Calculated properties

[DFT-PBEsol] ordered Mg0.5Zn0.5O in #8, at p = 6 GPa: lowest optical phonon at the zone centre (negative if imaginary) = 102.3 cm⁻¹
[TPSS] HfTaB2 in #123, with the lattice vectors of HfTaC2: density of states within about 0.2 eV of the Fermi level = 0.286 states/eV per atom, mean Fermi velocity = 8.232 10⁵ m/s
[DFT-PBE] VMn2Co6Pd3 in #166: largest spin moment on one atom = 2.830 μB
[GLLB-SC] Mg2Zn2S3Se in P3m1: computed smallest direct gap = 3.318 eV
[PBE+U] Sr3Fe2MoO9 in #12: volume = 12.6 Å³/atom
[GFN1-xTB (tight binding)] HfSi5C6 in #156: computed band gap = 1.24 eV
[HSE06@PBE] SbAlO3 in #99, at p = 1 GPa: computed smallest direct gap = 2.964 eV
[DFT-r2SCAN] SrNb2C2 in P2/m, -2% biaxial strain in the (010) plane: density of states within about 0.2 eV of the Fermi level = 0.397 states/eV per atom, energy relative to the unstrained cell = 13.49 meV/atom, mean in-plane stress, positive in tension = -6.338 GPa